[r2SCAN] La2Co2In (Immm, #71): E_f = -0.2 eV per atom
[r2SCAN+U] RbTl2UI6 (R3): E_f = -1.2 eV per atom
[r2SCAN] Ta11Ga4 (P2/m): E_f = -0.2 eV per atom
[r2SCAN] Sc3ZrO (P4/mmm, #123): E_f = -1.2 eV per atom
[r2SCAN] Ba6Mg23 (Fm-3m, #225): E_f = -0.1 eV per atom
[r2SCAN] Ba3La2MoO9 (P-3m1, #164): E_f = -3.0 eV per atom
[r2SCAN] Zr3Rh2In3 (P-62m): E_f = -0.7 eV per atom
[r2SCAN] Cs2GdYO4 (P-3m1): E_f = -2.8 eV per atom
[r2SCAN] V2FeNi (P4/mmm, #123): E_f = 0.0 eV per atom
[r2SCAN] SmPtAl (Pnma, #62): E_f = -1.2 eV per atom
[r2SCAN] tetragonal Tm2Ge2O7: E_f = -2.9 eV per atom
[r2SCAN+U] PaPu2F11 (Ibam): E_f = -4.1 eV per atom
[r2SCAN] Zr3Ag4Zn2 (Cccm, #66): E_f = -0.2 eV per atom
[r2SCAN] ZrSn2 (Fddd, #70): E_f = -0.4 eV per atom
[r2SCAN] Sr(AsF6)(BF4) (Pnma): E_f = -3.1 eV per atom
[r2SCAN] RaTi(PO4)2 (C2/m, #12): E_f = -3.0 eV per atom
[r2SCAN] Mg2ZrPt3 (P-3m1, #164): E_f = -1.0 eV per atom
[r2SCAN] Sc2Fe3Si (R-3m): E_f = -0.4 eV per atom
[r2SCAN+rVV10] Ga2SbTe4 (P4/nnc, #126): E_f = -0.3 eV per atom
[r2SCAN] Lu2Pt (Pnma, #62): E_f = -1.1 eV per atom
[r2SCAN] CsCa(N3)3·H2O (P-1, #2): E_f = -0.4 eV per atom
[r2SCAN+U] NaPuO(AsO4) (C2/c, #15): E_f = -2.4 eV per atom
[r2SCAN+rVV10] Y5Bi4Te (I4/m, #87): E_f = -1.2 eV per atom
[r2SCAN] Sc2Mo4Cu3C3 (C2/c, #15): E_f = -0.2 eV per atom